Relaxed structures from a DFT study of an N vacancy near the interface of amorphous Al2O3 on amorphous Si3N4

They can include metastable forms and reference structures, such as a clean host or a free molecule. Learned potentials proposed many of the starting structures, and made any amorphous part.

A periodic cell (Al104N143O156Si108, charge -1), relaxed in HSE06:
511
Lattice="11 11 0 -11 11 0 0 0 22.616" pbc="T T T"
Si 0.862 17.213 0.144
O 0.137 4.74 0.24
Si 0.904 6.198 0.161
Si -5.144 12.145 0.227
Si 5.822 12.128 0.22
N -4.372 13.688 0.224
N 6.595 13.675 0.217
O 0.112 15.747 0.23
N 4.545 4.846 0.267
N 4.52 15.855 0.279
N -0.267 1.93 0.387
N -0.26 12.931 0.422
N 0.117 21.24 0.397
O 0.033 7.519 0.523
N 0.135 10.228 0.454
O -0.024 18.538 0.484
Si -0.911 19.915 0.628
Si -0.85 8.879 0.728
Al -9.008 9.891 0.729
N 2.301 3.216 0.767
Al 2.025 9.893 0.772
N 2.285 14.23 0.79
Si -4.982 15.21 0.762
Si 5.988 15.194 0.761
Al -2.21 2.362 0.954
Al -2.193 13.398 0.987
O -2.368 11.587 1.127
O 8.56 11.575 1.054
Si -7.82 12.732 1.063
Si 3.175 12.749 1.077
N 2.24 6.043 1.181
N 2.186 17.044 1.178
Si 3.165 4.606 1.27
N -9.03 11.609 1.288
N 1.974 11.616 1.339
Si 3.141 15.626 1.288
Si 3.372 7.316 1.436
N -4.085 9.144 1.392
N 6.839 9.095 1.403
Si 3.299 18.322 1.405
Si 0.306 0.661 1.483
Si 0.306 11.653 1.521
N -2.235 6.038 1.674
N -2.245 17.096 1.657
N 6.03 11.528 1.782
N -4.898 11.591 1.808
N -8.522 8.688 2.011
N 2.541 8.682 2.033
Si -3.474 10.711 1.994
Si 7.488 10.68 1.957
N -1.648 20.097 2.109
N -4.572 4.661 2.339
N -1.485 8.978 2.279
N -4.545 15.674 2.337
N -6.312 7.008 2.383
N 4.76 6.982 2.429
Si -5.151 8.358 2.52
N -6.958 12.853 2.543
N 4.053 12.881 2.546
Si -2.364 7.492 2.627
Si 5.922 8.324 2.636
Si -2.23 18.537 2.647
N -2.167 3.155 2.672
Si -2.857 4.731 2.672
N -2.142 14.234 2.709
Si -2.842 15.813 2.672
N 3.679 4.453 2.948
Si -6.078 11.407 3.036
N 3.676 15.495 2.974
N -0.102 0.344 3.104
N -6.181 9.602 3.109
Si 4.879 11.378 3.061
Si 5.098 5.412 3.184
N 4.863 9.55 3.226
N -0.064 11.31 3.153
Si 5.101 16.466 3.166
N -3.928 7.49 3.344
Si -7.824 9.307 3.449
N 7.258 7.56 3.536
Si 3.207 9.276 3.498
Si 9.625 10.14 3.51
Si -1.292 10.125 3.601
N -2.892 10.794 3.644
N 8.051 10.847 3.588
Si -7.627 13.915 3.721
Si 3.381 13.941 3.716
N -0.974 18.367 3.791
N -8.191 10.949 3.892
N 2.881 10.958 3.903
N 1.688 2.487 3.982
N 1.694 13.506 3.971
N 0.337 4.92 4.138
N -1.577 7.191 4.075
Si -9.714 11.823 4.064
Si 1.352 11.835 4.052
N 0.373 15.935 4.209
Si -2.122 3.07 4.428
N -2.508 16.145 4.428
N -2.581 4.945 4.454
N -5.375 11.724 4.546
N 5.612 11.727 4.548
Si -2.098 14.155 4.459
Si -0.88 5.802 4.707
Si -3.751 6.444 4.705
Si -0.8 16.933 4.676
N -5.3 5.656 4.785
N -5.325 16.578 4.764
Si -3.819 17.406 4.828
Si 0.732 3.567 4.98
Si 7.206 11.386 4.972
Si -3.767 11.467 4.979
Si 0.728 14.558 4.998
N -8.242 8.799 5.117
N 2.668 8.814 5.12
Si -0.785 19.452 5.13
N -0.957 9.488 5.169
N -3.306 13.244 5.284
N 7.706 13.152 5.283
N -6.951 13.803 5.337
N 4.051 13.804 5.343
N -0.737 2.76 5.484
N -0.754 13.809 5.526
Si -1.686 7.973 5.618
Si -8.284 10.504 5.584
Si 2.716 10.499 5.608
N -9.872 11.171 5.684
N 1.163 11.244 5.679
Si -6.102 12.402 5.894
Si 4.899 12.389 5.893
N -3.388 7.475 6.009
N -0.732 17.944 6.115
N -0.779 6.665 6.228
N 7.245 10.134 6.256
N -3.773 10.312 6.332
Si -0.123 10.416 6.359
Si 5.215 16.527 6.414
N -3.97 17.947 6.409
Si -0.055 21.232 6.434
N 1.565 3.764 6.488
Si 5.375 5.753 6.466
Si 2.852 7.869 6.502
N 1.544 14.694 6.505
Si 2.971 18.852 6.496
N -7.196 11.297 6.608
N 3.806 11.302 6.622
Si 3.264 3.533 6.688
N -6.359 7.245 6.732
N 4.486 7.333 6.707
Si 3.207 14.443 6.695
Si -3.827 13.907 6.823
Si 7.204 13.861 6.792
N 9.718 11.375 6.932
N -1.255 11.512 7.044
Si -0.951 2.061 7.119
N 3.911 5.039 7.064
Si 7.197 8.46 7.112
Si -3.822 8.68 7.088
N 3.798 15.97 7.058
N 1.793 6.735 7.25
N -4.927 12.602 7.17
N 6.084 12.581 7.156
Si -0.967 13.174 7.194
N 6.282 15.339 7.238
N 1.841 17.756 7.223
N -4.73 15.317 7.274
Si 8.335 10.569 7.499
Si -2.627 10.696 7.544
Si 0.135 17.578 7.507
Si 0.13 6.482 7.593
N 0.422 9.43 7.644
N -2.212 8.996 7.667
N -2.349 2.813 7.796
N 8.736 8.909 7.767
N 3.114 9.042 7.846
N -2.383 13.857 7.848
N 0.474 20.445 7.83
N -7.791 8.987 7.867
Si 0.901 3.901 8.091
N 3.533 13.537 8.132
N -7.461 13.552 8.112
Si 0.895 14.929 8.086
Si 2.956 5.863 8.206
Si 4.497 8.07 8.222
Si 3.525 11.84 8.225
Si -7.447 11.858 8.212
Si 2.927 16.854 8.236
Si -6.43 7.998 8.259
N -0.311 16.081 8.329
N 0.284 2.332 8.401
N -0.297 5.032 8.479
N 0.254 13.409 8.484
N -4.806 8.433 8.574
N 6.115 8.479 8.58
Si -0.853 8.852 8.643
Si -9.12 9.661 8.728
Si 1.784 9.696 8.656
Si -0.869 19.822 8.693
N 2.034 11.36 8.836
Si -4.724 12.112 8.819
Si 6.281 12.091 8.807
N -8.895 11.328 8.865
N 2.164 4.604 9.025
N -0.397 7.334 8.992
N -3.378 11.045 9.049
N 7.632 11.034 9.014
Si -4.993 15.049 9.002
Si 6.039 15.047 9.01
N -0.337 18.321 9
N 2.139 15.607 9.056
Si -2.693 3.231 9.44
N 3.783 6.93 9.389
N -6.212 11.474 9.367
N 4.775 11.48 9.369
N 3.823 17.883 9.401
N 6.713 13.542 9.541
Si -2.734 14.241 9.494
Si 3.264 3.447 9.58
N -3.491 4.806 9.55
N -4.315 13.546 9.589
Si 3.264 14.442 9.591
N -3.529 15.815 9.568
Si 1.194 1.539 9.665
Si 1.174 12.571 9.701
Si -0.39 16.936 9.88
Si -0.396 5.983 9.958
N -1.089 9.81 9.984
N -6.338 15.323 10.014
N 4.678 15.31 9.998
N -1.099 20.723 10.068
Si -4.784 8.451 10.306
Si 6.135 8.479 10.289
N 1.574 9.179 10.282
Si 8.369 10.323 10.427
Si -2.61 10.365 10.449
N 1.639 20.152 10.351
N 2.324 2.478 10.621
N 2.34 13.478 10.64
Al -7.901 8.126 10.733
Al 3.034 8.142 10.7
N -1.636 3.075 10.781
O -4.68 6.749 10.844
O 6.247 6.782 10.826
N -1.648 14.107 10.832
N 0.259 0.84 10.941
Si -3.342 5.706 10.894
N -6.278 9.108 10.862
N 4.662 9.133 10.894
Si -6.406 10.86 10.941
Si 4.569 10.877 10.944
Si -3.429 16.764 10.867
O -1.767 16.968 10.947
Al 4.514 5.837 11.011
O -1.753 6.039 10.976
Si 0.284 10.091 10.972
N 0.264 11.873 10.991
Al 4.574 16.806 11.032
Si 0.308 21.058 10.989
O 0.748 5.912 11.066
O 0.677 16.773 11.056
N -3.506 9.065 11.218
N 7.439 9.055 11.196
Si -1.169 1.608 11.545
N 8.628 11.457 11.645
Si -1.153 12.656 11.632
N -2.351 11.486 11.672
O 3.393 6.919 11.948
O -7.732 11.133 11.915
O 3.249 11.134 11.937
O 3.43 17.883 11.95
N -5.312 11.427 12.129
N 5.668 11.455 12.119
Al -1.699 15.397 12.145
Al -1.738 4.066 12.345
Al -8.342 12.78 12.297
Al 2.645 12.783 12.326
O -3.361 4.951 12.433
O -0.023 9.621 12.441
O -3.391 16.071 12.416
O 0.036 20.687 12.494
O 4.93 5.207 12.805
Al 0.962 5.806 12.769
O 4.951 16.185 12.815
Al 0.956 16.774 12.767
Al -3.636 11.31 12.897
Al 7.344 11.32 12.874
Al -3.689 8.465 12.99
Al 7.278 8.48 12.972
O -7 13.77 13.092
O 3.995 13.78 13.092
O -1.18 2.35 13.153
O -1.057 13.27 13.236
O -0.423 4.722 13.251
O -0.461 15.744 13.277
O 1.99 4.439 13.359
Al -6.239 10.226 13.389
Al 4.709 10.241 13.365
Al -5.646 12.748 13.436
Al 5.34 12.754 13.44
O 1.953 15.402 13.357
Al -6.686 7.231 13.474
O -4.824 7.234 13.48
Al 4.279 7.258 13.472
O 6.141 7.264 13.486
O 1.431 1.705 13.697
O 1.125 7.194 13.723
Al -1.061 9.724 13.741
O 1.466 12.692 13.738
O 1.115 18.2 13.669
Al -1.072 20.73 13.742
Al -4.506 5.481 13.818
O -2.116 8.265 13.82
Al -4.535 16.514 13.814
O -2.129 19.271 13.78
Al 0.614 3.358 13.904
Al 3.682 4.408 13.943
O -7.058 8.845 13.894
O 3.913 8.866 13.926
O -4.378 9.846 13.908
O 6.608 9.868 13.883
O -3.917 12.768 13.939
O 7.073 12.781 13.927
Al 0.529 14.307 13.891
Al 3.651 15.398 13.939
O 8.736 10.921 14.237
O -2.257 10.904 14.258
O -6.51 11.57 14.482
O 4.469 11.58 14.476
O 3.805 6.174 14.79
Al -2.174 12.725 14.817
Al 8.795 12.728 14.82
O 3.792 17.162 14.779
O 0.279 9.853 14.911
O 0.255 20.843 14.939
Al 0.881 8.192 15.039
Al -10.008 11.524 15.029
Al 0.875 19.179 15.007
O -3.135 5.97 15.091
Al 1.005 11.529 15.055
O -5.056 15.287 15.147
O -3.151 16.973 15.076
O 5.957 15.29 15.164
Al -2.183 7.421 15.416
Al -2.192 18.42 15.379
O -2.255 3.427 15.495
Al 7.462 10.28 15.536
O -2.26 14.416 15.514
Al -3.525 10.272 15.568
O -0.499 1.265 15.684
O 0.548 3.573 15.683
O 3.388 3.683 15.666
O -0.489 12.243 15.727
O 0.524 14.568 15.677
O 3.38 14.688 15.666
O -0.483 18.368 15.937
O -0.475 7.392 15.977
O -8.666 11.12 16.087
O 2.336 11.123 16.122
Al -3.533 4.573 16.19
O 2.192 8.276 16.218
Al -6.745 11.256 16.197
Al 4.256 11.256 16.194
Al -3.541 15.566 16.17
Al 3.093 17.751 16.248
O 2.191 19.268 16.184
Al 3.097 6.762 16.252
O -2.893 8.773 16.344
O 8.103 8.78 16.298
O 6.032 10.699 16.434
O -2.832 11.864 16.43
O 8.165 11.875 16.417
O -4.968 10.681 16.467
Al -6.05 14.463 16.508
Al 4.943 14.47 16.503
Al -0.935 3.575 16.648
O 1.747 5.683 16.602
O 1.738 16.677 16.591
Al 1.968 3.932 16.684
Al -0.943 14.568 16.662
Al 1.948 14.922 16.67
O -6.116 12.758 16.879
O 4.881 12.767 16.868
Al 0.164 6.286 17.2
Al -8.682 9.715 17.246
Al 0.156 17.285 17.184
O -1.219 5.184 17.347
Al 2.332 9.719 17.278
Al 9.919 11.811 17.332
Al -4.377 12.309 17.291
Al 6.614 12.308 17.279
Al -1.091 11.802 17.363
O -4.192 14.192 17.354
O 6.821 14.192 17.358
O -1.224 16.181 17.36
O -4.205 5.673 17.574
O -7.031 10.107 17.581
O 3.987 10.11 17.588
O -4.207 16.668 17.555
O 4.148 6.816 17.657
O 4.146 17.814 17.654
O -1.402 2.485 17.965
O 9.584 10.185 18.003
O -1.411 13.48 17.98
O -1.442 10.187 18.074
O -6.452 15.153 18.101
O 4.554 15.155 18.099
Al -5.158 6.968 18.239
Al 5.849 6.97 18.22
Al -2.796 8.954 18.235
Al 8.21 8.963 18.175
O 0.493 0.804 18.337
O 1.499 3.419 18.305
O -4.64 8.603 18.308
O 6.354 8.606 18.267
O 1.488 14.415 18.301
O 0.477 11.8 18.373
O 1.345 9.27 18.62
Al -5.581 10.107 18.61
Al 5.419 10.1 18.631
O 1.331 20.262 18.586
Al -4.694 15.331 18.747
Al 6.309 15.317 18.745
O 0.812 6.436 18.817
O -2.035 7.437 18.831
O -4.285 11.389 18.843
O 6.685 11.405 18.833
O 0.803 17.437 18.802
O -2.043 18.433 18.778
Al 3.666 6.215 19.297
Al -0.026 10.284 19.295
Al -1.818 16.761 19.349
Al 3.652 17.225 19.299
Al -0.036 21.284 19.251
Al 1.483 1.91 19.402
Al -1.825 5.763 19.389
Al 1.47 12.915 19.418
Al -1.795 3.143 19.526
Al -1.79 14.15 19.533
O -3.089 4.46 19.606
O -3.086 15.461 19.597
O -7.728 12.796 19.691
O 3.256 12.795 19.69
Al -6.979 14.372 19.662
Al 4.011 14.371 19.654
O -0.663 4.467 19.773
O 5.38 6.144 19.823
O -5.642 6.168 19.845
O -0.661 15.469 19.775
Al 1.258 18.825 19.848
Al 1.096 4.807 19.928
Al 1.274 7.816 19.87
Al 1.091 15.812 19.925
O 2.943 4.791 19.98
O 3.089 7.709 20.007
O 8.02 9.469 19.976
O 2.934 15.793 19.97
O 3.072 18.726 19.987
O -2.998 9.441 20.096
O -6.474 10.166 20.146
O 4.506 10.165 20.154
O -5.294 14.426 20.197
O 5.694 14.43 20.196
Al -3.096 11.289 20.306
Al 7.888 11.281 20.285
O -0.138 8.775 20.41
O 9.794 11.272 20.418
O -2.874 13.086 20.384
O 8.107 13.08 20.37
O -0.161 19.78 20.376
O -1.208 11.251 20.469
Al -1.824 19.186 20.54
Al -1.788 8.177 20.613
O -9.587 11.533 20.681
O 1.402 11.53 20.709
O 1.044 3.145 20.909
O 1.039 14.146 20.921
Al 3.317 11.348 20.962
Al -7.665 11.35 20.955
O -1.923 6.447 21.095
O -1.928 17.458 21.054
O 1.142 6.315 21.165
Al -6.896 8.708 21.162
Al 4.105 8.706 21.173
Al -3.77 14.416 21.227
Al 7.214 14.402 21.227
O 1.129 17.324 21.153
O 5.922 8.097 21.416
O -5.086 8.102 21.482
Al -0.06 0.532 21.668
Al -0.061 11.514 21.714
Al 5.344 6.342 21.846
O 6.73 11.037 21.781
O -4.232 11.067 21.802
Al -5.676 6.343 21.86
O -8.123 9.77 21.872
O 2.874 9.762 21.892
O -4.171 5.265 22.217
Al -3.932 9.244 22.185
Al 7.01 9.223 22.221
O -4.152 16.279 22.208
O -2.182 19.798 22.2
O -2.22 3.739 22.284
O -2.119 8.774 22.295
O -2.207 14.762 22.298
N -6.79 12.202 22.398
N 4.176 12.218 22.391
Al -2.299 5.489 22.536
O -7.09 7.454 22.481
O 3.971 7.463 22.51
Al -2.286 16.522 22.52
Si 0.8 3.252 22.566
Si 0.792 14.26 22.577
